Simulation summary

Ba₂MgAl₂As₄ (barium magnesium aluminum arsenide) (C2/m, #12)
functional: r²SCAN and r²SCAN+rVV10
optical dielectric constant: 9.52
lattice contribution to the static dielectric constant: 10.6
refractive index n: 3.09
birefringence: 0.086
reflectivity below the band gap: 0.261
electronic polarizability αe: 40.3 Å³ per formula unit

BiZn₂ScO₆ (bismuth zinc scandium oxide) (R3, #146)
functional: HSE06
optical dielectric constant: 4.54
refractive index n: 2.13
birefringence: 0.040
reflectivity below the band gap: 0.131
electronic polarizability αe: 15.1 Å³ per formula unit

alpha-Ag₃VO₄
functional: HSE06
optical dielectric constant: 4.88
refractive index n: 2.21
birefringence: 0.097
reflectivity below the band gap: 0.142
electronic polarizability αe: 15.6 Å³ per formula unit

CsAsOF4 (P21/c)
functional: HSE06
optical dielectric constant: 2.14
refractive index n: 1.46
birefringence: 0.036
reflectivity below the band gap: 0.035
electronic polarizability αe: 7.79 Å³ per formula unit

ZnCo₂Se₄ (zinc cobalt selenide) (Fd3̄m, #227)
functional: HSE06
optical dielectric constant: 11.1
refractive index n: 3.33
birefringence: 0.000
reflectivity below the band gap: 0.290
electronic polarizability αe: 23.8 Å³ per formula unit

BaSrLaBiO₆ (P1̄, #2)
functional: r²SCAN
optical dielectric constant: 4.35
lattice contribution to the static dielectric constant: 17.5
refractive index n: 2.09
birefringence: 0.021
reflectivity below the band gap: 0.124
electronic polarizability αe: 20.8 Å³ per formula unit

Th2O(PO4)2 (Cmce)
functional: r²SCAN
optical dielectric constant: 2.90
lattice contribution to the static dielectric constant: 6.28
refractive index n: 1.70
birefringence: 0.079
reflectivity below the band gap: 0.068
electronic polarizability αe: 20.0 Å³ per formula unit

CuCrTeO6 (P42nm)
functional: PBEsol+U
remark: has imaginary modes
optical dielectric constant: 10.1
refractive index n: 3.18
birefringence: 0.062
reflectivity below the band gap: 0.272
electronic polarizability αe: 16.8 Å³ per formula unit
max. polar LO freq.: 736 cm-1

Fe₂Te₄O₁₁ (P2₁/c, #14)
functional: HSE06
optical dielectric constant: 4.47
refractive index n: 2.11
birefringence: 0.057
reflectivity below the band gap: 0.128
electronic polarizability αe: 31.5 Å³ per formula unit

Rb₂PdH₄ (rubidium palladium hydride) (P4₂/mnm, #136)
functional: HSE06
optical dielectric constant: 2.63
refractive index n: 1.62
birefringence: 0.025
reflectivity below the band gap: 0.056
electronic polarizability αe: 12.4 Å³ per formula unit

Li₈NbO₆ (lithium niobium oxide) (P1̄, #2)
functional: HSE06
optical dielectric constant: 3.29
refractive index n: 1.81
birefringence: 0.022
reflectivity below the band gap: 0.084
electronic polarizability αe: 13.4 Å³ per formula unit

TlAlSiO₄ (Pnma, #62)
functional: HSE06
optical dielectric constant: 3.02
refractive index n: 1.74
birefringence: 0.031
reflectivity below the band gap: 0.073
electronic polarizability αe: 10.1 Å³ per formula unit
lab value: TlAlSiO4 (phase not stated): refractive index = 1.755 (at 589 nm, least principal value)

Sr(SCN)₂ (C2/c, #15)
functional: r²SCAN
optical dielectric constant: 3.24
lattice contribution to the static dielectric constant: 3.16
refractive index n: 1.80
birefringence: 0.302
reflectivity below the band gap: 0.082
electronic polarizability αe: 13.7 Å³ per formula unit

ScGeTaO₆ (P4₂nm, #102)
functional: HSE06
optical dielectric constant: 4.29
refractive index n: 2.07
birefringence: 0.102
reflectivity below the band gap: 0.122
electronic polarizability αe: 12.3 Å³ per formula unit

Bi₄GeS₇ (P3̄m1, #164)
functional: r²SCAN and r²SCAN+rVV10
remark: has imaginary modes
optical dielectric constant: 13.1
refractive index n: 3.62
birefringence: 0.913
reflectivity below the band gap: 0.322
electronic polarizability αe: 57.5 Å³ per formula unit
max. polar LO freq.: 271 cm-1

CoGaF₅ (cobalt gallium fluoride) (C2/c, #15)
functional: r²SCAN+U and HSE06
optical dielectric constant: 2.23
lattice contribution to the static dielectric constant: 9.11
refractive index n: 1.49
birefringence: 0.017
reflectivity below the band gap: 0.039
electronic polarizability αe: 5.86 Å³ per formula unit

TiV3O8 (Cc)
functional: HSE06
optical dielectric constant: 5.33
refractive index n: 2.31
birefringence: 0.094
reflectivity below the band gap: 0.156
electronic polarizability αe: 19.6 Å³ per formula unit

FeSO3 (R-3)
functional: r²SCAN+U and HSE06
optical dielectric constant: 3.28
lattice contribution to the static dielectric constant: 5.20
refractive index n: 1.81
birefringence: 0.011
reflectivity below the band gap: 0.083
electronic polarizability αe: 6.34 Å³ per formula unit

CuGaI₄ (copper gallium iodide) (I4̄, #82)
functional: HSE06
optical dielectric constant: 4.52
refractive index n: 2.13
birefringence: 0.077
reflectivity below the band gap: 0.130
electronic polarizability αe: 27.2 Å³ per formula unit

K₃NaMo₂O₈ (potassium sodium molybdenum oxide) (P3̄m1, #164)
functional: HSE06
optical dielectric constant: 2.59
refractive index n: 1.61
birefringence: 0.029
reflectivity below the band gap: 0.055
electronic polarizability αe: 19.6 Å³ per formula unit

Mn₃Rh₂Se₈ (manganese rhodium selenide) (C2/m, #12)
functional: HSE06
optical dielectric constant: 16.4
refractive index n: 4.05
birefringence: 1.607
reflectivity below the band gap: 0.364
electronic polarizability αe: 56.5 Å³ per formula unit

SrBi₄Si₃O₁₃ (P6₃, #173)
functional: HSE06
optical dielectric constant: 4.07
refractive index n: 2.02
birefringence: 0.058
reflectivity below the band gap: 0.114
electronic polarizability αe: 35.3 Å³ per formula unit

K₂Ga₃ intermetallic (I4/mmm, #139)
functional: r²SCAN
optical dielectric constant: 15.0
lattice contribution to the static dielectric constant: 3.84
refractive index n: 3.87
birefringence: 0.685
reflectivity below the band gap: 0.348
electronic polarizability αe: 26.8 Å³ per formula unit

GdTa7O19 (P-6c2)
functional: r²SCAN and HSE06
optical dielectric constant: 4.68
lattice contribution to the static dielectric constant: 33.2
refractive index n: 2.16
birefringence: 0.058
reflectivity below the band gap: 0.135
electronic polarizability αe: 43.9 Å³ per formula unit

RbMnCl3 (Pm-3m)
functional: HSE06
optical dielectric constant: 2.98
refractive index n: 1.73
birefringence: 0.000
reflectivity below the band gap: 0.071
electronic polarizability αe: 12.4 Å³ per formula unit
lab value: RbMnCl3 (hexagonal, P63/mmc): refractive index = 1.7036 (at 605 nm, along c)

MnInCr₂O₆ (manganese indium chromium oxide) (P1, #1)
functional: HSE06
optical dielectric constant: 5.07
refractive index n: 2.25
birefringence: 0.142
reflectivity below the band gap: 0.148
electronic polarizability αe: 14.5 Å³ per formula unit

marcasite LiO₂
functional: r²SCAN and HSE06
optical dielectric constant: 2.74
lattice contribution to the static dielectric constant: 3.94
refractive index n: 1.66
birefringence: 0.134
reflectivity below the band gap: 0.061
electronic polarizability αe: 2.35 Å³ per formula unit

NiCr₂O₄ (nickel chromium oxide) (Ima2, #46)
functional: HSE06
optical dielectric constant: 4.68
refractive index n: 2.16
birefringence: 0.042
reflectivity below the band gap: 0.135
electronic polarizability αe: 9.50 Å³ per formula unit

MgAs₂Te₄ (R3̄m, #166)
functional: r²SCAN and r²SCAN+rVV10
optical dielectric constant: 23.6
lattice contribution to the static dielectric constant: 103
refractive index n: 4.86
birefringence: 1.151
reflectivity below the band gap: 0.434
electronic polarizability αe: 41.2 Å³ per formula unit

BaCr₂O₄ (barium chromium oxide) (Pmmn, #59)
functional: r²SCAN+U and HSE06
optical dielectric constant: 4.06
lattice contribution to the static dielectric constant: 7.16
refractive index n: 2.01
birefringence: 0.111
reflectivity below the band gap: 0.113
electronic polarizability αe: 11.4 Å³ per formula unit

Ba₃Y₂WO₉ (barium yttrium tungsten oxide) (Immm, #71)
functional: HSE06
optical dielectric constant: 4.08
refractive index n: 2.02
birefringence: 0.001
reflectivity below the band gap: 0.114
electronic polarizability αe: 28.2 Å³ per formula unit

Sr3Ti2MoO9 (C2/m)
functional: HSE06
optical dielectric constant: 6.03
refractive index n: 2.46
birefringence: 0.081
reflectivity below the band gap: 0.178
electronic polarizability αe: 27.6 Å³ per formula unit